Computed values

We ran DFT (PBEsol) on Ba$_4$Hf$_3$O$_{10}$ in I4/mmm, no. 139 (-3% strain along the [001] axis, no transverse cell relaxation) and found that its conduction-band effective mass is 0.48 mₑ.
We ran DFT (r2SCAN) on BaHSeI in P6$_3$mc, no. 186 (with the lattice vectors of BaHSI) and found that its conduction-band effective mass is 0.74 mₑ.
When Sr$_3$Ge$_2$O$_7$ in I4/mmm, no. 139 (-1.5% axial strain in the [110] direction) is calculated with DFT (PBEsol), the conduction-band effective mass is 0.35 mₑ.
We ran DFT (r2SCAN) on LiCa2AgCl6 in R3 (-1% biaxial strain in the (0001) plane) and found that its conduction-band effective mass is 0.53 mₑ.
We ran TASK on CaInCl3 in R3m and found that its conduction-band effective mass is 0.83 mₑ.
We ran DFT (PBEsol) on Sr$_2$CN$_2$H$_2$ in P$\bar{3}$m1, no. 164 and found that its conduction-band effective mass is 0.82 mₑ.
When PbSnZnSe$_3$ in P2$_1$/m, no. 11 is calculated with SOGGA, the conduction-band effective mass is 0.23 mₑ.
When C$_{12}$H$_{12}$Cl$_4$N$_2$Ni in P$\bar{1}$, no. 2 is calculated with r²SCAN+D3(BJ) (remark: doubtful), the conduction-band effective mass is 1.04 mₑ.
We ran r²SCAN+D3(BJ)-ATM on C$_8$H$_{12}$O$_4$ in P$\bar{1}$, no. 2 (remark: doubtful) and found that its conduction-band effective mass is 4.55 mₑ.
When NaBa$_4$Ta$_3$O$_{12}$ in Im$\bar{3}$m, no. 229 (+3% [110]/[001] shear strain) is calculated with hybrid DFT (HSE06) (remark: doubtful: the result may have an error that comes from the set-up or the analysis), the conduction-band effective mass is 0.77 mₑ.
We ran rVV10 on C$_{22}$H$_{24}$S$_2$ in P$\bar{1}$, no. 2 (remark: doubtful) and found that its conduction-band effective mass is 3.55 mₑ.
We ran HLE16 on In$_2$Se$_5$ in Cc, no. 9 (-3% strain along the [100] axis, no transverse cell relaxation) and found that its conduction-band effective mass is 0.67 mₑ.
When MgBe$_3$Se$_4$ in P$\bar{4}$3m, no. 215 ((001) biaxial strain, ε = +3%) is calculated with DFT (r2SCAN), the conduction-band effective mass is 0.44 mₑ.
When MgGeZn4O6 in P3 (on the lattice of MgCdZn4O6) is calculated with DFT (r2SCAN) (remark: doubtful: a control may not isolate what it is meant to, or may not be quite as described), the conduction-band effective mass is 0.97 mₑ.
We ran DFT (PBEsol) on Ba$_2$Hg$_4$Si$_3$GeO$_{14}$ in Pm, no. 6 and found that its conduction-band effective mass is 0.38 mₑ.
When Al$_2$PAs in P1, no. 1 is calculated with DFT (PBEsol), the conduction-band effective mass is 0.30 mₑ.
When YAl$_3$B$_2$N$_6$ in P3m1, no. 156 (pressure: 10 GPa) is calculated with DFT (r2SCAN) (remark: doubtful), the conduction-band effective mass is 1.82 mₑ.
When SO2 in Aea2 (at 0.5 GPa) is calculated with rev-vdW-DF2, the conduction-band effective mass is 2.32 mₑ.
When Ga$_2$Te$_5$ in I4/m, no. 87 (+1.12% [001]/[100] shear strain) is calculated with hybrid DFT (HSE06) (remark: doubtful), the conduction-band effective mass is 0.20 mₑ.
When CaCdPH in P6$_3$mc, no. 186 is calculated with DFT (PBEsol), the conduction-band effective mass is 0.44 mₑ.
When C$_6$H$_4$S$_4$ in P2$_1$/c, no. 14 (pressure: 6 GPa) is calculated with HSE06+D3(BJ), the conduction-band effective mass is 0.92 mₑ.
We ran vdW-DF on LuHI2 in P63/mmc and found that its conduction-band effective mass is 0.73 mₑ.
When PbTaNO2 in #99 (same cell size and shape as CaTaNO2) is calculated with hybrid DFT (HSE06) (remark: doubtful), the conduction-band effective mass is 0.56 mₑ.
When CIN in R3m, no. 160 (pressure: 4 GPa) is calculated with HSE06+D3 (remark: doubtful), the conduction-band effective mass is 0.58 mₑ.
When C7H4BrNS in #4 is calculated with r²SCAN+D3(BJ)-ATM, the conduction-band effective mass is 2.44 mₑ.
When SrTaNO2 in Pmc21 (+2% uniaxial strain along [010]) is calculated with WC, the conduction-band effective mass is 0.76 mₑ.
When BaTl$_2$Se$_2$O$_8$ in R$\bar{3}$m, no. 166 is calculated with SOGGA, the conduction-band effective mass is 0.53 mₑ.
We ran vdW-DF-cx on C6H22Br4N2Sn in P-1 (at 4 GPa) and found that its conduction-band effective mass is 1.21 mₑ.
We ran DFT (r2SCAN) on CaCuSbTe3 in P21/m and found that its conduction-band effective mass is 0.24 mₑ.
We ran DFT (r2SCAN) on Pb$_2$P$_2$O$_7$ in C2/m, no. 12 and found that its conduction-band effective mass is 0.66 mₑ.
We ran mBJ on Pb$_2$TiSnO$_6$ in Fm$\bar{3}$m, no. 225 and found that its conduction-band effective mass is 0.39 mₑ.
We ran DFT (r2SCAN) on Mg$_4$Ge$_3$Se$_5$Te$_2$ in R3m, no. 160 ((0001) biaxial strain, ε = -2%) and found that its conduction-band effective mass is 0.26 mₑ.